Computed values

MoFe4 (I4/m), neutral point defect Fe_Mo, 25 atoms/cell by LDA (remark: doubtful) → density of states within about 0.4 eV of the Fermi energy 0.704 states/eV per atom, spin polarisation near the Fermi level 3.23 %, total spin moment m_s of the cell 45.41 Bohr magnetons, maximum local spin moment 2.324 Bohr magnetons
SrIr2In2 (Fmmm) by rev-vdW-DF2 → atomic volume 22.6 Å^3/atom